AlN, P substituting for Al (P_Al), neutral point defects, number density 1·10²⁰ cm⁻³ by HSE06 (partly with r2SCAN force constants) + T-matrix and Boltzmann transport (remark: the same calculation in r2SCAN missed its lab check) → ⟨τph-def⁻¹⟩ at 2 THz (IFC perturbation only) 2.7 ns⁻¹, ⟨τph-def⁻¹⟩ at 3 THz (IFC perturbation only) 27 ns⁻¹, ⟨τph-def⁻¹⟩ at 4 THz (IFC perturbation only) 210 ns⁻¹, ⟨τph-def⁻¹⟩ at 6 THz (IFC perturbation only) 110 ns⁻¹, ⟨τph-def⁻¹⟩ at 8 THz (IFC perturbation only) 120 ns⁻¹, ⟨τph-def⁻¹⟩ at 12 THz (IFC perturbation only) 120 ns⁻¹
Si2N2O (Cmc21), vacancy of N next to a vacancy of Si, charge +1, spin 1, about C1 symmetry, nucleus: N with 1 N at 1.40 Å and 2 Si at 1.82 to 1.95 Å, 5.05 Å from the atom with the most spin by HSE06 (remark: the sign means little, as η is near 1) → ¹⁴N quadrupole coupling constant e²qQ/h 4.05 MHz, nuclear quadrupole coupling asymmetry η 0.94
H-covered GaN(000-1), reaction GaCH3(g) + H* → GaH(CH3)* (insertion in a surface bond) at a surface N atom, H on three top atoms in four, 1.05 nm² cell by rev-vdW-DF2//r2SCAN+rVV10 (remark: not checked against measurements) → adsorption energy of the reactant before it reacts (negative values mean binding) -1.13 eV, overall reaction energy, from the separated reactants to the product -1.20 eV
reaction Ni(iPr-dad)2* → Ni(iPr-dad)* + iPr-dad* on Ni-terminated δ-Ni2Si(100) (axes b < a < c), iPr-dad: 1,4-diisopropyl-1,4-diazabutadiene by r2SCAN+rVV10//rev-vdW-DF2 (remark: this method puts whole depositions too far uphill; may include the slab's own magnetism) → ΔE_rxn (species adsorbed separately) -2.36 eV
the reaction Ta(CH3)* + H* → Ta* + CH4* on N-terminated ε-TaN(10-11) by RPBE//rev-vdW-DF2 (remark: this method puts whole depositions too far uphill) → ΔE_rxn (species adsorbed separately) 1.35 eV
amorphous Hf2Si2O5N2 network, reaction Si-N + NH3 → Si-NH2 + H-N of one molecule with one Si-N bond, one representative 1.69 Å bond, attacked Si coordinated by 2 O and 2 N, leaving N by 3 Si at 120° and 151° to that bond by PBE0-D3(BJ) on r2SCAN+rVV10 geometries (remark: a learned potential made the glass) → calculated Eg (Γ point, unreacted cell without the molecule) 4.85 eV, calculated cell bandgap at the Γ point with the molecule adjacent, prior to reaction 4.86 eV
adsorbate-free TiN(100), ordered monolayer of the phosphonic acid C6H7O3P (R-PO(OH)2 → RPO3H* + ½ H2, R = phenyl) by BEEF-vdW on rev-vdW-DF2 geometries (remark: not checked against measurements; a small difference, which magnifies errors) → differential reaction energy per molecule from 3.20 to 3.74 molecules/nm² (negative = favorable) -3.0 eV, differential reaction energy per molecule from 3.74 to 4.48 molecules/nm² (negative = favorable) -1.2 eV
single Pt adatom on free-standing monolayer h-BN with a six-atom ring vacancy by rev-vdW-DF2 on r2SCAN+rVV10 geometries (remark: the same calculation in r2SCAN+rVV10 missed its lab check) → binding energy at the most stable site, relative to the free atom (positive = bound) 7.28 eV, energy relative to an adatom on the pristine sheet at its deepest site -5.49 eV
the reaction BBr* → B* + Br* on Mo(110) by rev-vdW-DF2 (remark: this method missed its lab check) → activation energy from the adsorbed reactant 0.07 eV
bare Au(111) surface, ordered monolayer of the phosphonic acid C6H7O3P (R-PO(OH)2 → RPO3H* + ½ H2, R = phenyl), coverage 4.58 molecules nm⁻², 2 per surface cell by BEEF-vdW on rev-vdW-DF2 geometries (remark: this kind of calculation missed its lab check; such changes were mostly too negative; without the herringbone reconstruction) → Φ_coated − Φ_uncoated -1.03 eV
Cl replacing Ni at the Σ5 (210) symmetric tilt boundary about [001] in fluorite-structured NiSi2, A = 1.30 nm² per solute by r²SCAN (remark: not checked against measurements; a lower, rearranged form isn't counted; the cut leaves faces that lie above the crystal's plain ones) → Rice-Wang change in cleavage work per impurity atom (negative when embrittling), impurity left in place on cleavage -2.82 eV, change in the Griffith work of interfacial separation due to the solute (solute left at the site where cleavage finds it) -0.35 J m-2, E_seg^FS (substitutional in bulk NiSi2 → as-cleaved surface site, negative = bound) -6.40 eV
beta-Ga2O3 (C2/m), Mg migration by the interstitial mechanism, path: the lowest for long-range travel along one line, charge +2 by r²SCAN (remark: a rival form or path lies close; not checked against measurements) → migration volume ΔVm = ∂Em/∂P -2.4 Å^3, biaxial strain sensitivity of the activation energy for migration, (001) plane, tension positive -5 meV/%, strain sensitivity of the diffusion (migration) barrier, ∂Em/∂ε, uniaxial stress along [100], tension positive -5 meV/%
gas-phase reaction Ru(MeCp)(dmpd) + NH3 → Ru(MeCp)(NH2) + Hdmpd, dmpd: 2,4-dimethylpentadienyl by transition-state theory on ωB97M-V//PBE0-D3(BJ) (remark: not checked against measurements; the saddle lies below the separated products; the barrier from the reactants' complex may be much higher) → log10 of the effective first-order rate constant in s⁻¹ for 100 Pa of coreactant at 200 °C -13.0, log10 of the effective first-order rate constant in s⁻¹ for 100 Pa of coreactant at 300 °C -9.0, log10 of the effective first-order rate constant in s⁻¹ for 100 Pa of coreactant at 400 °C -6.9
monoclinic HfO2, Hf vacancy defect (Vac_Hf), overall spin moment 0 μB when the defect charge is -2, 1 μB when it is -3, metastable arrangement when it is -2 by DD-r2SCAN (remark: one charge is never the lowest (negative U)) → transition level ε(3−/2−) measured from the VBM 1.95 eV, transition level ε(3−/2−) measured down from the CBM 4.63 eV
three-coordinated Si dangling-bond site (all three neighbours Si) near the interface of HfO2/SiO2 on a Si(001) substrate, 0.6 Å into the Si from interface 4, the lower (001) face of Si against SiO2, total charge 0, reaction: Si-F + H2O → Si-OH + HF by r2SCAN + harmonic transition-state theory (remark: one path at one site in one model; only H's modes are counted, with one too many at the saddle; no tunnelling; not checked against measurements) → forward H/D kinetic isotope effect at 125 °C 1.7, forward H/D kinetic isotope effect at 400 °C 1.4, kH/kD for the reverse reaction at 125 °C 1.3, kH/kD for the reverse reaction at 400 °C 1.2
ferroelectric LiTaO3 (R3c), C on Ta's site by DD-RSH-CAM → closest carbon–oxygen distance, charge state +3 1.27 angstrom, off-center distance of the C dopant, charge state +3 1.18 angstrom, closest carbon–oxygen distance, charge state -1 1.27 angstrom, off-center distance of the C dopant, charge state -1 1.13 angstrom
ion-pair production in the gas phase (e + SnBr3I → SnBr2I⁺ + Br⁻ + e) by B2GP-PLYP-D3(BJ)//ωB97X-D3(BJ) (remark: not checked against measurements) → minimum energy thermochemically required for the reaction at 0 K 7.67 eV
Hf(OEt)4 adsorbed on hydroxylated α-Al2O3(0001), with 15.3 bridging OH per nm², coverage 0.73 per nm², intact by HSE06-D3//r2SCAN+rVV10 (remark: not checked against measurements; counts from the monomer, though the vapour can be largely dimers) → adsorption energy, negative when adsorption is favourable -2.10 eV
WSi2 (I4/mmm), C11b structure, under a constant hydrostatic tension of 2 GPa, in tension along [001], other stresses relaxed, stress and strain counted from the hydrostatic state by r²SCAN (remark: past the first instability in r2SCAN) → lateral strain ε_lat parallel to [100] at 10% axial extension -1.5 %, lateral strain ε_lat parallel to [100] at 12.5% axial extension -1.9 %, lateral strain ε_lat parallel to [100] at 15% axial extension -2.2 %, lateral strain ε_lat parallel to [100] at 16.2% axial extension -2.3 %, lateral strain ε_lat parallel to [100] at 17.5% axial extension -2.4 %, lateral strain ε_lat parallel to [100] at 20% axial extension -2.6 %
amorphous GaZnO_x (Ga/Zn = 5/1), Zn atom (neighbours O at 1.89, 1.91 and 1.93 Å; nearest metal Ga at 2.97 Å; 2.3 Å from the defect) at an O vacancy (charge +1; the missing O was bonded to 1 Ga and 2 Zn; nearest metals Ga at 1.9 Å, Zn at 2.3 Å, Zn at 2.5 Å, Ga at 3.3 Å and Ga at 3.5 Å) by HSE06 on r2SCAN geometries (remark: not checked against measurements; a learned potential made the glass; the isotropic part lacks core polarization; this form is never the stable one in HSE06) → A_iso(⁶⁷Zn) 27.1 MHz, smallest-magnitude principal component of the zinc-67 hyperfine interaction 24.3 MHz, intermediate-magnitude ⁶⁷Zn A-tensor principal component 24.5 MHz, ⁶⁷Zn hyperfine tensor eigenvalue of greatest magnitude 32.4 MHz
aqueous conversion of [Hf(C2H5NO2)(OH)4(H2O)] (distorted octahedral, singlet, ligand bound by 1 carboxyl O, protonated at amine N) to [Hf(C2H4NO2)(OH)3(H2O)] (octahedral, singlet, ligand bound by 1 amine N and 1 carboxyl O), balanced by liquid water; ligand, in any protonation state: glycinate by LC-ωPBE-D3(BJ)/SMD//B3LYP-D4 with no outer waters (remark: not checked against measurements) → standard Gibbs energy change (ΔG°, 25 °C) -21.9 kJ mol⁻¹
substitutional P on the Se site in freestanding 1T-HfSe2 monolayer by rev-vdW-DF2 → lowest-energy charge state for a mid-gap Fermi level -1 e
amorphous InGaZnO4 of low density (4.75 g/cm³), O atom (bonded to 2 In and 2 Zn; 2.73 Å from the defect) at an O vacancy (charge +2; the missing O was bonded to 1 In, 1 Ga and 1 Zn; nearest metals Zn at 1.7 Å, In at 2.3 Å, Ga at 2.3 Å, Ga at 3.3 Å and Zn at 3.5 Å) by LAK on r2SCAN geometries (remark: such values missed their lab check; a learned potential made the glass) → C_Q(¹⁷O) 2.48 MHz
uncovered (110) surface of TiO2 in the rutile structure, reaction Ti(hfac)3* + Hhfac(g) → Ti(hfac)4* + H* (on O) at a top Ti atom (originally bonded to 5 O), 1.15 nm² surface cell by rev-vdW-DF2//r2SCAN+rVV10 (remark: not checked against measurements; a state may be metastable; crowded by its periodic images; sensitive to the slab's thickness) → energy change on ligand uptake -0.18 eV
aqueous-phase hydrolysis of the Ge-O linkage by water in the GeCl3-OGeH3 cluster representing GeO2, neat H₂O, associative path, 3 added explicit H₂O by PBE0-D3(BJ)/SMD//B3LYP-D4 (remark: this method missed its lab check; in ωB97M-V/SMD it lies below a neighboring minimum, so is no barrier from that side) → Gibbs free energy of TS3 (H transfer) relative to the separated reactants at 25 °C 23.0 kJ mol⁻¹
wurtzite GaN with Sc on 50% of the cation sites, with the dopants confined to every second basal plane, stress-free, Ga24Sc24N48 cell by LDA (remark: not checked against measurements) → longitudinal sound velocity v33^D 6.86 km/s
gaseous MoSCl3, name: trichlorosulfidomolybdenum by binary-encounter-Bethe (BEB) theory on Hartree-Fock orbitals with an ωB97M-V threshold (remark: not checked against measurements; Hartree-Fock's electronic state may differ from DFT's) → total electron impact ionisation cross-section at 70 eV 15.9 Å², total electron impact ionisation cross-section at 100 eV 15.4 Å², total electron impact ionisation cross-section at 200 eV 12.1 Å², total electron impact ionisation cross-section at 500 eV 7.00 Å², total electron impact ionisation cross-section at 1000 eV 4.22 Å²
homonuclear pair of neutral phosphorus atoms in isolation, lowest potential curve found, separated-atom asymptote set to zero by scalar-relativistic LDA (remark: not checked against measurements) → interatomic potential at 0.125 Å 11318.1 eV, interatomic potential at 0.15 Å 8285.1 eV, interatomic potential at 0.2 Å 4806.0 eV, interatomic potential at 0.25 Å 3018.0 eV, interatomic potential at 0.3 Å 2031.8 eV, interatomic potential at 0.35 Å 1455.9 eV
gas-phase reaction GaBr3 + HF → GaFBr2 + HBr by PBE0-D3(BJ) → ΔH(298 K) of reaction 47.7 kJ mol⁻¹, reaction entropy at 298 K and 1 bar 15 J/(mol K)
amorphous InGaO_x (In/Ga = 1/5), In atom (neighbours O at 2.05, 2.10, 2.11, 2.16, 2.25 and 2.36 Å; nearest metal Ga at 3.00 Å), pristine structure from quench run 1 by r²SCAN (remark: not checked against measurements; a learned potential made the glass) → ΔEB(In 1s, initial state) with respect to the pristine-film In average -0.44 eV
the first intermediate in the aqueous cleavage of the Si-O bond of SiF3-OSi(OH)3 (a cluster model of SiO2) by HF with HCl, 3 further explicit waters, etchant at 1 mol/L, its parts already together, associative path; at this point: adduct by B3LYP-D4/C-PCM → interatomic distance r(Si-O) for the bond to the departing group 1.645 angstrom
TiAlN2 (#141), Mn substituting for N (Mn_N), atomically ordered alloy by optB86b-vdW on r2SCAN geometries (remark: not checked against measurements) → solution energy of Mn relative to bulk Mn and N2 8.48 eV